First-principles data

We ran ωB97M-V//ωB97X-D3(BJ) on the gas-phase dissociation VO(OMe)⁻ → VO + OCH3⁻ (remark: not checked against measurements) and found that its dissociation energy at 0 K is 3.77 eV. When pseudomorphic Au on clean TaC(100) is calculated with rev-vdW-DF2 (remark: the same calculation in r2SCAN+rVV10 missed its lab check on wetting), the differential formation energy per atom of monolayer 1, unstrained bulk metal reference (wetting if negative) is 0.46 eV, the film growth energy per atom for monolayer 2, referenced to the relaxed bulk metal is -0.11 eV, the film growth energy per atom for monolayer 3, referenced to the relaxed bulk metal is -0.03 eV, the excess surface energy of the monolayer-covered substrate over the bare substrate, bulk-metal reference is 0.74 J m⁻² and the first-layer binding energy per atom with respect to isolated gas-phase atoms (positive if bound) is 2.91 eV. We ran r2SCAN on the vacancy Frank partial in SiC in P63mc, #186 (4H, Burgers vector b = 1/4[0001], dislocation line ∥ ⟨11-20⟩, (0001) fault plane, most stable core found, periodic dipole array, core–core distance 16 Å) (remark: not checked against measurements; a split core, whose energy depends on the cell) and found that its dislocation core energy per unit length (core radius rc = b), average of the C and Si cores is 1.863 eV/Å and its total energy per unit length of dislocation line, E_core + Eel + ESF, C/Si core average is 2.482 eV/Å. We ran r2SCAN + Boltzmann transport with a constant relaxation time on filled skutterudite LaPt4Ge12 (r²SCAN geometry) (remark: this method missed its lab check on Hall coefficients for a constant mean free path) and found that its ordinary RH (295 K, B → 0) is 1.57 ×10⁻¹⁰ m³/C. When oxygen loss from adsorbed MoOBr3 (MoOBr3* → MoBr3* + O*) on the Mo/Si-terminated (110) slab of tetragonal MoSi2 is calculated with optB88-vdW//rev-vdW-DF2 (remark: this method puts whole depositions too far uphill), the reaction energy for separately adsorbed reactants and products is 0.32 eV. When an O atom (neighbours Zn at 1.89 Å (which has 4 O), In at 2.14 Å (6 O), Zn at 2.20 Å (5 O), In at 2.21 Å (6 O)) in InGaZnO4 with an amorphous structure (quenched, defect-free, sample ID 3, 1 eV broadening applied, energy calibrant: measured ZnO peak) is calculated with LAK with a full core hole on r2SCAN geometries (remark: not checked against measurements; a learned potential made the glass), the oxygen K-edge photoabsorption cross section at peak 1 of 4 is 0.86 Mb, the X-ray absorption cross-section σ at the 2nd of 4 O K-edge peaks is 0.82 Mb, the σ_abs at the 3rd of 4 O K-edge peaks is 0.74 Mb and the maximum cross-section of the 4th of 4 peaks in the O K-edge absorption spectrum is 0.59 Mb. We ran r2SCAN+rVV10 on adsorption of O3 on fluorinated anatase TiO2(101) bearing 5.2 terminal and 5.2 bridging F per nm² (associative (non-dissociative) adsorption at 0.86 nm⁻²) and found that its surface deformation energy is 0.01 eV, its adsorbate deformation energy is 0.00 eV, its ΔE_int of the deformed adsorbate and slab is -0.25 eV, its adsorption energy contribution from nonlocal vdW correlation is -0.14 eV, its change in vibrational zero-point energy (ZPE) due to adsorption is 0.02 eV and its highest adsorbate harmonic frequency is 1242 1/cm. We ran r2SCAN on r2SCAN+rVV10 geometries on a C atom (in C4H10Al; bonded to 2 H, C and Al; one of 2 alike) of reacted AlEt3 (split into C4H10Al (on O) and C2H5 (on Si)) on dried amorphous SiO2, with strained, exposed Si and 1.4 free OH per nm² (coverage 0.69 per nm²) (remark: one small patch, and a learned potential made the glass; the surface is metastable, as it has a lower form; other products may be lower) and found that its ground-state QTAIM charge of C is -0.62 e, its atoms-in-molecules (AIM) charge on C with the core vacancy present and its charge counted is -1.35 e and its screening electrons gained by the adsorbate with the core hole (Bader count, which overstates charge transfer) is 0.08.